According to HSE06-D3//r²SCAN+rVV10, SiH<sub>3</sub>(NiPr<sub>2</sub>) on F-functionalized α-cristobalite SiO<sub>2</sub>(101) (4.9 F per nm²) (molecular adsorption, coverage 0.61 nm⁻²) (remark: not checked against measurements) has an electronic adsorption energy ΔE<sub>ads</sub>, exothermic negative of -0.53 eV.
According to r²SCAN+rVV10, an N atom (in C8H24N4Ta; bonded to 2 C and Ta; N-C 1.45 to 1.46 Å, N-Ta 1.96 Å; one of 2 alike) of the adsorbed product of the step Ta(NMe2)5 → Ta(NMe2)4* + NMe2* on bare Ge(100) in the p(2×2) buckled-dimer reconstruction (coverage = 0.78/nm2) (remark: the product may have lower forms) has a vertical distance above the highest heavy atom of the adsorbate-free surface of 2.7 Å.
According to r²SCAN+rVV10, a Ga atom (bonded to 3 C, and to O of the surface) of intact adsorbed GaMe3 on MgO(111) after surface hydroxylation, with 13.1 OH/nm² in bridging positions (coverage = 1.09/nm2) has a distance from Ga to its nearest bonded C neighbour of 1.99 Å, a distance from Ga to its farthest bonded C neighbor of 2.00 Å, a Ga(adsorbate)-O(surface) bond distance of 2.06 Å and a vertical distance above the highest heavy atom of the adsorbate-free surface of 2.3 Å.
At the HSE06 on r²SCAN geometries level, Re-substituted InGaZnO<sub>4</sub> (R3m, 11.1% of the In sublattice, 1.4×10²¹ cm⁻³) (periodically doped crystal, Ga and Zn segregated by layer, neutral dopants, cell held at the pristine r2SCAN size and shape, no spin-orbit interaction) (remark: this method missed its lab check) shows a theoretical ΔE<sub>g</sub> on doping (host-like band edges) of -0.099 eV.
At the r²SCAN + T-matrix and Boltzmann transport level, an indium atom occupying a zinc lattice site in zinc-blende ZnSe (charge state +1, free-carrier scattering neglected, defect concentration 1 × 10²⁰ cm⁻³, T = 300 K, RTA) (remark: this method missed its lab check on dopants that give free carriers; the defect's scattering is probably a little low) shows a phonon frequency f_50 at 50% of the accumulated κ<sub>ph</sub> of 1.3 THz and a cutoff phonon mean free path for 50% accumulation of κ<sub>lat</sub> of 100 nm.
According to r2SCAN meta-GGA, an O atom (of a hydroxyl; neighbours Zn at 1.99 Å (which has 4 O), Zn at 2.07 Å (4 O), In at 2.17 Å (5 O); H at 1.022 Å; 1.02 Å from the defect) at interstitial H (charge +1; as a hydroxyl; nearest metals Zn at 2.4 Å, Zn at 2.5 Å, Zn at 2.5 Å, Zn at 2.6 Å and In at 2.7 Å) in amorphous In-Zn oxide (In:Zn = 1:5) (remark: such values missed their lab check; a learned potential made the glass) has a C_Q (e²qQ/h) of ¹⁷O of -3.37 MHz and an electric field gradient asymmetry parameter of 0.49.
According to rev-vdW-DF2, the reaction SiH2I2* → SiHI2* + H* on Si-terminated TaSi2(10-12) precovered with 9.2 Cl per nm² (1.53 nm² cell) (remark: the layer has a lower arrangement that the search missed; the surface itself rearranges; counts from the reactant's rearranged layer; the top may be too high, as its layer is in a higher form than the reactant's; may include a further rebuilding of the surface; the layer is metastable) has a Si-H bond length in the transition state (breaking bond) of 1.91 Å, a magnitude of the imaginary vibrational wavenumber at the saddle point, slab kept rigid of 862 1/cm, a Bader charge on the adsorbate in the transition state (net) of -0.23 e and a zero-point energy contribution to the forward activation barrier of -0.10 eV.
At the r2SCAN meta-GGA level, a Ga atom (bonded to 4 O; 3.24 Å from the defect) at interstitial H (charge +1; as a hydroxyl; nearest metals Zn at 2.3 Å, Ga at 2.4 Å, Zn at 2.5 Å, Ga at 2.7 Å and Ga at 3.2 Å) in amorphous GaZnO_x (Ga/Zn = 2/1) (remark: not checked against measurements; a learned potential made the glass; includes a lasting rearrangement of the glass; without the cell's charged background, about 0.2 eV higher per unit of positive charge; with the core hole its sign may differ) shows an initial-state Ga 1s binding energy relative to the average for gallium in the defect-free film of 0.19 eV and an initial-state Ga 1s core-level shift (CLS) from the same atom's binding energy in the pristine structure of -0.03 eV.
At the PBEsol on HSE06 geometries level, the complex formed by a gallium atom occupying a zirconium lattice site and a scandium atom occupying a zirconium lattice site in monoclinic zirconium oxide (P2<sub>1</sub>/c) (charge -1, spin 1/2, about C1 symmetry, nucleus: Zr with 7 O at 2.05 to 2.29 Å, 4.75 Å from the atom with the most spin) (remark: this charge is never the stable one) shows a ⁹¹Zr quadrupole coupling constant C<sub>Q</sub> of -27.3 MHz and a spin density integrated over the atom's Voronoi cell of 0.001 electrons.
At the HISS level, H_i near the a-Al<sub>2</sub>O<sub>3</sub>/bixbyite In<sub>2</sub>O<sub>3</sub>(001) interface (2.6 Å into the bixbyite In2O3 from interface 2, bonded to 1 O at charge +1, bonded to 1 Al + 1 In at charge -1) (remark: one site in one model; shallow levels aren't counted) shows a stable defect charge q over the entire band gap of bixbyite-type In<sub>2</sub>O<sub>3</sub> of 1 e.
At the rev-vdW-DF2 level, an ordered monolayer of the phosphonic acid C18H39O3P (R-PO(OH)2 → RPO3H* + ½ H2, R = octadecyl) on (111) face of bare palladium (4.36 molecules/nm², 2 per cell) (remark: this kind of calculation missed its lab check; r2SCAN+rVV10's magnetism here may be an artefact; without spin, though the layer may be magnetic) shows an adlayer thickness from the outermost atom of the uncoated surface to that of the adsorbates, disregarding hydrogen of 20.2 Å.
According to rev-vdW-DF2, the H-covered Mo(100) surface (10.1 H/nm²) (remark: this method missed its lab check on pure metals) has an E<sub>ads</sub> per H atom (reference ½ H<sub>2</sub> gas, exothermic < 0) of -0.62 eV.
At the r2SCAN meta-GGA level, bulk AlP (F-43m) in which 3.12% of the aluminum sites are occupied by zinc (impurity density 7.6×10²⁰ cm⁻³) (neutral dopants in a periodic supercell, undoped r2SCAN lattice parameters, without SOC) (remark: not checked against measurements) shows a theoretical undoped band-gap energy E<sub>g0</sub> of 1.933 eV.
According to TASK, an O vacancy with added H and NH2 near the interface of SiO2 on Si(001) (model 2) (d<sub>int</sub> = 0.8 Å (in Si, from interface #1)) (remark: one site in one model; shallow levels aren't counted; a lower structure may be missing) has a stable charge state throughout the Si band gap of 0.00 e.
At the r²SCAN molecular dynamics level, the recoil ejection of HfF from the surface of m-HfO<sub>2</sub>(-111) bearing 2.3 nm⁻² terminal and 2.3 nm⁻² bridging OH, then with F substituted for OH at 3.1 nm⁻² (Hf at z<sub>top</sub> − 1.85 Å (z<sub>top</sub> = highest atom), HfF kicked as one unit along the outward normal, bonded to the surface via 5 Hf-O and 1 Hf-F, A = 1.31 nm², T = 0 K) (remark: not checked against measurements) shows an estimated outward kinetic energy E<sub>k</sub> retained by HfF<sub>2</sub>O after ejection by a recoil of 24.96 eV of 4.14 eV and an estimated outward kinetic energy E<sub>k</sub> retained by HfF<sub>2</sub>O after ejection by a recoil of 29.09 eV of 8.52 eV.
According to r²SCAN+rVV10, Mg_2 cluster adsorbed on Ta(110) (lowest-energy flat-lying configuration) has a minimum intra-cluster Mg-Mg bond length of 3.48 Å, a minimum distance to surface Ta atoms of 2.86 Å, a sum of the Bader charges of the cluster atoms of 2.04 e, a net spin magnetization of the cluster by Hirshfeld partitioning of 0.0 μ_B and an E<sub>adh</sub>, frozen free-cluster reference (positive = bound) of 4.53 eV.
At the LAK on r²SCAN geometries level, an O atom (bonded to 1 In and 2 Zn; to 1 In and 3 Zn without the defect; 3.00 Å from the defect) at an O vacancy holding two H (charge +2; as one H on metal and a hydroxyl; the missing O was bonded to 1 In and 3 Zn; nearest metals In at 1.9 Å, Zn at 2.2 Å, Zn at 2.2 Å, Zn at 2.3 Å and In at 3.3 Å) in amorphous In-Zn oxide (In:Zn = 1:3) (remark: such values missed their lab check; a learned potential made the glass) shows a C_Q (e²qQ/h) of ¹⁷O of 4.16 MHz.
According to ωB97M-V/SMD//B3LYP-D4, the wet-etch step in which aqueous F⁻ together with NH<sub>4</sub>⁺ breaks the Si-N bond of Si(CH<sub>2</sub>SiH<sub>3</sub>)(OH)<sub>2</sub>-NHSiH<sub>3</sub> (cluster model for SiCN) (3 additional explicit water molecules, 1 M preassociated etchant, associative pathway) (remark: this method missed its lab check) has a ΔG<sub>PC</sub> relative to isolated reactants (T = 25 °C) of -5.3 kJ/mol.
According to r2SCAN meta-GGA, a Ga atom (bonded to 5 O; 3.91 Å from the defect) at an O vacancy (charge 0; the missing O was bonded to 1 In and 3 Ga; nearest metals Ga at 1.5 Å, Ga at 2.0 Å, Ga at 2.4 Å, In at 2.5 Å and Ga at 3.2 Å) in amorphous phase of In-Ga-Zn-O with 1:4:1 cation stoichiometry (remark: such values missed their lab check; a learned potential made the glass) has a ⁷¹Ga QCC (C_Q) of -15.4 MHz and an electric field gradient asymmetry parameter of 0.57.
According to B3LYP-D4/C-PCM, the third transition structure of acid hydrolysis by H<sub>3</sub>O⁺ of the Si-O bond of Si(OSiH<sub>3</sub>)(OH)<sub>2</sub>-OSiH<sub>3</sub> (SiO<sub>2</sub> cluster model) in water (6 further explicit waters, etchant at 1 mol/L, associative path; at this point: Si-O breaks and H transfer) has a distance between the central Si and the leaving O of 1.992 Å and an imaginary frequency (absolute value) of 523 1/cm.
According to BEEF-vdW on rescaled rev-vdW-DF2 geometries, an interstitial B impurity in the subsurface of Ir(211) (stepped) (B: 1.4 at./nm², strongest-binding site 2.15–4.3 Å deep) (remark: the same calculation in rev-vdW-DF2 missed its lab check on pure metals) has an energy of absorption per B atom from BH<sub>3</sub> gas with release of 3/2 H<sub>2</sub> gas (negative if exothermic) of -0.26 eV and an energy referenced to boron adsorbed on the surface of 1.64 eV.
At the r2SCAN meta-GGA level, a Zn atom (bonded to 4 O; 3.28 Å from the defect) at an O vacancy with one H 3.9 Å away (charge -1; as H on metal; the missing O was bonded to 3 Ga; the metals nearest to the vacant site are Ga at 1.3 Å, Ga at 1.5 Å, Zn at 1.8 Å, Zn at 3.2 Å and Zn at 3.3 Å) in amorphous GaZnO_x (Ga/Zn = 1/1) (remark: not checked against measurements; a learned potential made the glass; metals trap two of the electrons; without the cell's charged background, about 0.2 eV higher per unit of positive charge; with the core hole its sign may differ) shows an initial-state Zn 1s binding energy relative to the average for zinc in the defect-free film of -0.40 eV and an initial-state Zn 1s core-level shift (CLS) from the same atom's binding energy in the pristine structure of -0.05 eV.
At the optB88-vdW//rev-vdW-DF2 level, the reaction CH3F* → CH3* + F* on Si-terminated Mo5Si3(110) (remark: the same calculation in rev-vdW-DF2 missed its lab check; a structure isn't fully relaxed) shows a reaction barrier measured from the adsorbed reactant of 0.63 eV and a transition-state energy referenced to the vapour-phase reactant of 0.37 eV.
According to DFT-LDA, 16-formula-unit rock-salt MgO supercell with 2 Sc_Mg and 1 V_Mg (lowest arrangement found, stress-free, space group Fmm2, pseudocubic axes a ≤ b ≤ c, single domain at 0 K and fixed strain) (remark: not checked against measurements; r2SCAN+rVV10 misses the rise in permittivity seen in real (Be,Mg)O films) has a dielectric constant along c between fields of ±1 MV/cm of 11.6, an induced polarization along c at 1 MV/cm of 0.94 μC/cm2 and an ESD at 1 MV/cm along c of 0.47 J/cm³.
According to PBEsol on rescaled r²SCAN geometries, a free-standing (101) slab, 0.75 nm thick, of copper dialuminide (I4/mcm) (12 atomic planes, both sides ending in Al 0.34 Å above the adjacent Cu plane as cut, ordered N overlayer adsorbed on the upper side at 4.3 atoms nm⁻², current in the [1-1-1] direction at 300 K) (remark: not checked against measurements; partly reconstructed from the ideal cut) has a width-normalized ballistic conductance of 4.19 G₀/nm, a ballistic conductance per unit cross-sectional area of 0.433 ×10¹⁵ S/m², a per-area ballistic conductance ratio (G/A)/(G/A)_bulk of 0.440, a σ/σ<sub>bulk</sub> (same constant τ) of 0.289 and a ballistic conductance normalized to the clean-film value in the same crystallographic direction of 0.649.
At the r²SCAN+rVV10 level, one O2 molecule on free-standing graphene with a six-atom hole (one ring) (remark: r2SCAN+rVV10 missed its lab check on the few such cases measured; the molecule can also react with the sheet) shows an adsorption energy E<sub>ads</sub> in the physisorbed state (negative when bound) of -0.166 eV.
At the r²SCAN+rVV10 level, a free-standing (001) film of 6 cation layers cut from polar orthorhombic (Pca21) HfO2 (polar axis c, 1×2 cell, with 2 × (OH⁻ added on the positive face and H⁺ added on the negative face), doped with 1 Y for Hf and 1 interstitial H per 52 Å² cell, dopants in the outermost cation layer at the polarization's positive face) (remark: this method missed its lab check; includes a rearrangement of a face with the dopants in the middle) shows an E<sub>seg</sub>(Y) relative to the slab's central layers (negative means segregation is preferred) of -1.162 eV per Y.
At the r²SCAN+rVV10 level, a single S adatom on bare TaC(100) (remark: not checked against measurements) shows an adsorption energy referenced to the isolated gas-phase atom (negative if bound) of -4.292 eV.
According to transition-state theory on PBEsol with r²SCAN+rVV10's prefactor, a single Mo adatom at a B step (with a triangular microfacet) of Os(0001) (remark: the same calculation in r2SCAN+rVV10 missed its lab check on barriers) has a per-path rate constant for interlayer hopping down the step at 25 °C of 0.026 s⁻¹, a per-path rate constant for interlayer hopping down the step at 100 °C of 18 s⁻¹, a per-path rate constant for interlayer hopping down the step at 250 °C of 32000 s⁻¹ and a per-path rate constant for interlayer hopping down the step at 400 °C of 2e+06 s⁻¹.
According to HSE06 on r²SCAN geometries, an In atom (bonded to 5 O and 1 H; to 5 O without the defect; 2.10 Å from the defect) at interstitial H (charge -1; as H on metal; nearest metals Ga at 1.8 Å, In at 2.1 Å, Ga at 2.5 Å, Zn at 2.6 Å and Ga at 2.6 Å) in amorphous In-Ga-Zn oxide (In:Ga:Zn = 1:3:2) (remark: such values missed their lab check, which had only other elements; a learned potential made the glass; usually not the lowest form at this charge) has a ¹¹⁵In NQCC (C_Q) of 295 MHz.
At the HSE06 ΔSCF on r²SCAN+rVV10 geometries level, a surface Ga atom (bonded to 3 N, and to Cl of the adsorbate; 0.1 Å below the adsorbate-free surface's top heavy atom; one of 2 alike) beside intact adsorbed HfCl4 on clean (10-10)-oriented GaN surface (coverage = 1.01/nm2) (remark: its lab check passed, but had no case like this; its calibration, in a metal, may not carry over) shows a Ga 2p3/2 binding energy (referenced to the vacuum level of the adsorbate-free surface, calibrated to one measured line) of 1122.57 eV.
At the RPBE//rev-vdW-DF2 level, the reaction Ru(Me-amd)2(CO)2* → Ru(CH3NC(CH3)NCH2)(Me-amd)(CO)2* + H* on Ru(10-15) precovered with 1.8 Me-amd per nm² (1.69 nm² cell, Me-amd: N,N'-dimethylacetamidinate) (remark: the reactant is unbound in this method, so this means little) shows a reaction barrier measured from the adsorbed reactant of 0.78 eV.